First-principles data

- ligand-exchange reaction Co(acac)2(g) + AlH3(g) → CoH(acac)(g) + AlH2(acac)(g), acac: acetylacetonate: PBE0-D3(BJ)//ωB97X-D3(BJ) (remark: not checked against measurements; one step's saddle wasn't found in DFT) transition-state enthalpy at 298 K (relative to the separated reactants, quartet path, step 2 of 2) -119.0 kJ/mol
- gas-phase ligand-exchange reaction WF6 + TiCl4 → WClF5 + TiCl3F: PBE0-D3(BJ)//ωB97X-D3(BJ) (remark: not checked against measurements) transition-state enthalpy at 298 K (relative to the separated reactants, singlet path, step 1 of 2) 58.4 kJ/mol
- gas-phase oxidative addition Mo(CH2CHCH2)Cp(CO) + SiH2Cl2 → MoH(CH2CHCH2)(SiHCl2)Cp(CO): ωB97M-V//ωB97X-D3(BJ) (remark: this method missed its lab check on activation energies) transition-state enthalpy at 298 K (relative to the separated reactants, singlet path, step 2 of 2) 9.1 kJ/mol
- gas-phase ligand-exchange reaction TiCl4 + Al(CH3)3 → Ti(CH3)Cl3 + Al(CH3)2Cl: CCSD(T)//ωB97X-D3(BJ) (remark: not checked against measurements; its basis overbinds saddles with such heavy atoms, so the barrier is probably too low) transition-state enthalpy at 298 K (relative to the separated reactants, singlet path, step 2 of 2) -14.2 kJ/mol